First-principles data

r2SCAN + Boltzmann transport with a constant mean free path predicts that LiIrB (space group Fddd, No. 70) (r2SCAN structure, axes a < b < c) (remark: this method missed its lab check; the bands' parts of the mean Hall coefficient nearly cancel, so unequal scattering could change even its sign) has an apparent carrier density 1/(e·abs(⟨R_H⟩)) at 295 K of 1.54 ×10²² cm⁻³ and a Hall mobility μ_H at 295 K per nanometer of mean free path of 0.732 cm² V⁻¹ s⁻¹.

LAK + Boltzmann transport with a constant mean free path gives SrCu2As2 (space group I4/mmm) (r2SCAN structure) (remark: the same calculation in r2SCAN missed its lab check) an apparent carrier density 1/(e·abs(⟨R_H⟩)) at 295 K of 1.51 ×10²² cm⁻³ and a Hall mobility μ_H at 295 K per nanometer of mean free path of 2.03 cm² V⁻¹ s⁻¹.